With r2SCAN meta-GGA, we obtain for AgCdAlTe3 (Cc) a formation energy per atom of -0.46 eV/atom.
With r2SCAN+rVV10, we obtain for GeSi3Te4 (R3m) a density of 5.43 g/cm³, an E_compound − E_competing phases of 251 meV atom⁻¹ and a cohesive energy of the solid of 3.40 eV/atom.
Calculations on a (11-23) slab of KZnAs (P-6m2) with r2SCAN+rVV10 yield a surface energy per unit area of 0.60 J/m^2.
With r2SCAN meta-GGA, we obtain for the (0001) surface of Zr2BSb (P63/mmc) a surface energy per unit area of 1.42 J/m^2.
With isotropic Eliashberg theory in r2SCAN, we obtain for BaZnSn3 (I4mm) a superconducting critical temperature Tc (isotropic Migdal–Eliashberg, r2SCAN) of 1.1 K.
With r2SCAN meta-GGA, we obtain for FeSb3O7 (P21) a maximum local moment m_max of 3.78 μB, a magnetic polarization J of 0.00 T and a ferromagnetic stabilization energy relative to the lowest competing magnetic order of -50 meV per magnetic atom.
Calculations on Mg2HgSe3 (Cc) with ensemble Monte Carlo (on r2SCAN's valleys corrected by HSE06) yield a (v_peak − vd(2E_peak))/v_peak for electrons of 31 %, a peak electron drift velocity of 1.58 10⁷ cm/s, an E-field to attain 90% of max. electron velocity of 46 kV/cm, a longitudinal electron mobility (∥ E, Monte Carlo) of 360 cm² V⁻¹ s⁻¹, a field E_peak of maximum electron drift velocity of 60 kV/cm and an average electron energy at 100 kV/cm of 0.665 eV.
Calculations on Li2SnSiS4 (I-42m) with r2SCANh yield a formation energy per atom of -1.01 eV/atom.
Calculations on Ba5CdZn2 (I4/mcm) with r2SCAN+rVV10 yield a G-modulus of 7 GPa and an elastic modulus of 19 GPa.
With r2SCAN+rVV10, we obtain for a (100) slab of Li2CdI4 (Pnma) a surface energy per unit area of 0.18 J/m^2.
Calculations on YNiIn (P-62m) with r2SCAN meta-GGA yield a volume of 20.0 Å^3/atom.
Calculations on AuCd3 (Pm-3m) with Meep, on r2SCAN yield a dense-line contrast of the mask of 95.4 % and a best focus (BF) difference between two pitches on the photomask of 19.3 nm.
Calculations on Sc3MoO6 (R-3) with r2SCAN+U yield a maximum local moment m_max of 1.74 μB, a magnetic polarization J of 0.00 T and a ferromagnetic stabilization energy relative to the lowest competing magnetic order of -2 meV per magnetic atom.
Calculations on Mg3Al4O9 (Cmm2) with r2SCAN with the gap of HSE06, with independent particles yield a k_film(193 nm) of 0.13 and a film refractive index at 193 nm of 1.90.
Calculations on Sc2Si3 (Fdd2) with r2SCAN meta-GGA yield a total magnetic moment per atom of 0.00 Bohr magnetons per atom.
With an optimally tuned hybrid (PBE-based), we obtain for alpha-bismuth oxide (P21/c) a tuned short-range exact-exchange mixing parameter of 19.3 % and a quadratic spread of the Wannier function used to tune the functional of 1.21 Å².
Calculations on ThBe13 (Fm-3c) with r2SCAN meta-GGA yield a highest zone-centre vibrational wavenumber excluding the longitudinal-optical (LO) shift of 691 cm^-1, a lowest optic-mode frequency ω_opt,min of 114 cm^-1 and a phonon ω_rms of 490 cm^-1.
With Boltzmann equation in r2SCAN, we obtain for Al4SnO8 (C2/m) a fractional contribution of intermode tunnelling to κph at T = 300 K from the phonon Boltzmann equation in r2SCAN of 2.18 %, a lattice thermal conductivity anisotropy ratio κ_max/κ_min at 300 K (BTE, r2SCAN) of 2.21, a lowest directional κL at 300 K (r2SCAN, phonon BTE) of 13.98 W/mK, a mean fractional phonon linewidth at T = 300 K from r²SCAN Boltzmann transport calculations of 0.92 %, a r2SCAN BTE lattice thermal conductivity at 300 K, averaged over x, y and z of 20.92 W/mK and a mean phonon thermal conductivity κph at 300 K and 20 nm grain size calculated with the r2SCAN functional of 7.48 W/mK.
With r2SCAN meta-GGA, we obtain for ilmenite-type magnesium metagermanate (R-3) a formation energy per atom of -2.34 eV/atom. In the lab, MgGeO3 (phase not stated) shows a formation enthalpy of -1208.3 kJ/mol (298 K).
With r2SCAN+U, we obtain for BaCuZnF7 (P21/c) a B0 of 69 GPa.
With full matrix elements in PBEsol, on HSE06's bands, we obtain for InSnO3 (P-31m) a μe from full e–ph matrix elements of 210 cm² V⁻¹ s⁻¹.
Calculations on Ca2BN (Pnma) with r2SCAN meta-GGA yield a formation energy per atom of -0.81 eV/atom.
Calculations on ErZrMn4Si4 (P4/mmm) with r2SCAN, with independent particles yield a k_film(193 nm) of 2.09 and a film refractive index at 193 nm of 2.19.
With HSE06 hybrid DFT, we obtain for MnAlF5 (Cmcm) a computed E_gap of 6.07 eV.